DFT results

* Ca2Mg3Au (space group R-3m): SevenNet-l3i5 (machine-learned potential) (remark: without LO-TO splitting) highest optical phonon frequency at Γ 283 cm-1
* Cu₂SiS₃ (space group Cmc2₁): r2SCAN meta-GGA (remark: without LO-TO splitting) highest optical phonon frequency at Γ 553 cm-1
* Nb2Co (space group I4/mcm), +3% biaxial strain in the (110) plane, other dimensions held: r2SCAN meta-GGA (remark: without LO-TO splitting) highest optical phonon frequency at Γ 267 cm-1
* CuAu-ordered AlGaN₂: DFT (PBEsol) (remark: without LO-TO splitting) highest optical phonon frequency at Γ 687 cm-1
* Hf3N4 (space group C2/m): DFT (PBEsol) (remark: without LO-TO splitting) highest optical phonon frequency at Γ 755 cm-1
* HfS₃ (hafnium trisulfide) (space group P2₁/m): DFT-LDA (remark: without LO-TO splitting) highest optical phonon frequency at Γ 495 cm-1 [lab value: highest zone-centre phonon = 525 cm⁻¹ (Bu diatomic S-S stretch, infrared transmission)]
* layered antiperovskite Li₇O₂Br₃ (space group I4/mmm): DFT (PBEsol) (remark: without LO-TO splitting) highest optical phonon frequency at Γ 581 cm-1
* Ag₄Zn₂InGa (space group Cmmm), -0.75% [001] uniaxial strain: DFT (PBEsol) (remark: without LO-TO splitting) highest optical phonon frequency at Γ 178 cm-1
* Y₂In₂Se₅S (space group Cm): PET-OMAD-S+D3(BJ) (machine-learned potential) (remark: without LO-TO splitting) highest optical phonon frequency at Γ 291 cm-1
* ScBiO4 (space group P2/c): DFT (PBEsol) (remark: without LO-TO splitting) highest optical phonon frequency at Γ 649 cm-1
* NbRuRhAl (space group I4̄m2): SevenNet-l3i5 (machine-learned potential) (remark: without LO-TO splitting) highest optical phonon frequency at Γ 277 cm-1
* PdInAgCu (space group P4mm): HSE06 hybrid DFT (remark: without LO-TO splitting) highest optical phonon frequency at Γ 167 cm-1
* NaAgAl2S4 (space group I-4), +2% biaxial strain in the (001) plane: CHGNet 0.3.0 (machine-learned potential) (remark: without LO-TO splitting) highest optical phonon frequency at Γ 343 cm-1
* ZrTiAu (space group I4mm): PET-OMat-S (machine-learned potential) (remark: without LO-TO splitting) highest optical phonon frequency at Γ 254 cm-1
* Nb₂Ni (space group I4/mcm), biaxial ε_∥ = +1.6%, (100) plane: HSE06 hybrid DFT (remark: without LO-TO splitting) highest optical phonon frequency at Γ 315 cm-1
* Ti₄RuPd (space group P4/mmm): HSE03 (remark: without LO-TO splitting) highest optical phonon frequency at Γ 339 cm-1
* Rb₂AcBiS₄ (space group P2/m), at p = 4 GPa: DFT (PBEsol) (remark: without LO-TO splitting) highest optical phonon frequency at Γ 271 cm-1
* SrLi₂O₂ (space group I4₁/amd): LDA+U (remark: without LO-TO splitting) highest optical phonon frequency at Γ 777 cm-1
* SnO2 (space group Pbca), +1% biaxial strain in the (001) plane: rigid-ion Morse (force field) (remark: doubtful: this method may have relaxed the cell to another structure than the given one; without LO-TO splitting) highest optical phonon frequency at Γ 813 cm-1 [lab value: unstrained SnO2 (rutile, P42/mnm): highest zone-centre phonon = 776 cm⁻¹ (B2g Raman)]
* Nb₆WAl (space group Pm3̄): PET-MAD-S 1.6 (machine-learned potential) (remark: without LO-TO splitting) highest optical phonon frequency at Γ 270 cm-1
* LaLuCu₂O₂Se₂ (space group P4mm), biaxial ε_∥ = -2%, (100) plane: DFT (PBEsol) (remark: without LO-TO splitting) highest optical phonon frequency at Γ 502 cm-1
* Rb₂MoO₂S₂ (space group C2/c): SevenNet-l3i5 (machine-learned potential) (remark: without LO-TO splitting) highest optical phonon frequency at Γ 831 cm-1
* Sc4HfTaCo6 (space group I4/mmm): DFT (PBEsol) (remark: without LO-TO splitting) highest optical phonon frequency at Γ 288 cm-1
* YGaSi₂ (space group P4/mmm): MACE-MPA-0 (machine-learned potential) (remark: without LO-TO splitting) highest optical phonon frequency at Γ 243 cm-1